formula  case  theory  remark  result
reaction N2H4* → 2 NH2* on Rh(211) precovered with 1.7 hfac per nm²  1.78 nm² cell, hfac: hexafluoroacetylacetonate  harmonic transition-state theory on rev-vdW-DF2  this method missed its lab check on clean surfaces' barriers; the layer rearranges into a higher form than its reference, and a lower one may exist; the layer has a lower arrangement that the search missed; the search may have missed a lower arrangement of the layer  log10 k_f(200 °C) in s⁻¹ 8.8; log10 k_f(300 °C) in s⁻¹ 9.7; log10 k_f(400 °C) in s⁻¹ 10.3
*CCHCH2O → *CCHCHO + *H over Pt(111)  -  harmonic transition-state theory on optB88-vdW//rev-vdW-DF2  the same calculation in rev-vdW-DF2 missed its lab check on barriers  log10 k_f(200 °C) in s⁻¹ 8.9; log10 k_f(300 °C) in s⁻¹ 9.6; log10 k_f(400 °C) in s⁻¹ 10.1; log10(k_rev/s⁻¹) at 300 °C, per site at unit coverages 3.4